First-principles data

chlorine occupying ruthenium sites at a Σ7 (321)/[-111] symmetrical tilt boundary in RuAl with the CsCl structure, 1.0 solute atoms/nm²
functional: r2SCAN + Landauer transport
remark: this method missed its lab check on pure metals' clean boundaries; may not be converged
specific resistance added to the clean boundary's: 0.15 fΩ m²
specific resistance: 1.27 fΩ m²
mean electron reflection probability: 63.4 %
Landauer conductance per area: 0.5000 ×10¹⁵ S/m²

ZrCl4 adsorbed on silicon (100)-(2×1) terminated with one F per dimer atom, coverage 0.85 × 10¹⁴ cm⁻², molecular state
functional: ωB97M-V//r2SCAN+rVV10
remark: not checked against measurements; at best metastable, as a reacted form is lower in r2SCAN+rVV10
adsorption energy (negative if bound): -0.81 eV

vapor-phase oxidative addition (OA) step RhH(CO)3 + H2 → RhH3(CO)3
functional: r2SCAN-D4//ωB97X-D3(BJ)
remark: the same calculation in ωB97M-V missed its lab check on activation energies; a lower saddle may exist
transition-state enthalpy at 298 K (relative to the separated reactants, singlet path, step 2 of 2): -5.4 kJ/mol

a-Si3N4 with 4.3 NH2/nm² and 4.3 NH/nm², reaction N-H* + MoO2Cl2 → N-MoO2Cl* + HCl at a full inhibitor layer of butanoic acid (bound by nPrCOOH + NH2* → C4H7O2* + NH3; 4.3 per nm²), less one molecule per cell,, lateral cell area 1.16 nm², under 10 Pa of gas
functional: transition-state theory on ωB97M-V//r2SCAN+rVV10
remark: not checked against measurements; its edge-sharing tetrahedra may be unusually reactive; one patch of a glass that a learned potential made; the slab has a lower form; with estimated vibrations
log10 of the net rate per site in s⁻¹, ignoring competing reactions (250 °C): -6.4
log10 of the net rate per site in s⁻¹, ignoring competing reactions (400 °C): -5.1
log10 of the net rate per site in s⁻¹, ignoring competing reactions (550 °C): -4.3

gas-phase reaction Si(vinyl)F3 → SiHF3 + C2H2
functional: PBE0-D3(BJ)
magnitude of the transition state's imaginary frequency: 711 cm-1
C-H distance in the transition state (breaking bond): 1.632 Å
Si-C distance in the transition state (breaking bond): 2.080 Å
Si-H distance in the transition state (forming bond): 1.547 Å

underdense amorphous InGaZnO4 of density 4.75 g/cm³, O atom (bonded to 2 Ga and 1 Zn; 2.99 Å from the defect) at an O vacancy (charge 0; the missing O was bonded to 3 In and 1 Ga; nearest metals In at 1.6 Å, In at 2.2 Å, In at 2.5 Å, Ga at 2.6 Å and Zn at 3.4 Å)
functional: r2SCAN
remark: not checked against measurements; a learned potential made the glass; with the core hole its sign may differ
initial-state O 1s binding-energy shift (relative to its element's mean in the defect-free film): 0.10 eV
initial-state O 1s binding-energy shift (relative to the same atom without the defect): -0.06 eV

CCCHO(ads) → CHCC(ads) + O(ads) on the Cu(111) surface
functional: r2SCAN+rVV10//rev-vdW-DF2
remark: not checked against measurements
reaction energy (each species adsorbed separately): 0.45 eV

a-SiO2 surface, OH coverage 4.1 nm⁻², reaction O-H* + O-Si(nPr)(OMe)2* → (O)2Si(nPr)(OMe)* + MeOH (later ligand exchange; following O-H* + Si(nPr)(OMe)3 → O-Si(nPr)(OMe)2* + MeOH; the grafted Si is bonded to one O of the surface), 1.45 nm² surface cell
functional: r2SCAN+rVV10
remark: one patch of a glass that a learned potential made
length of the new Si-O bond in the product: 1.67 Å
length of the new H-O bond in the product: 0.97 Å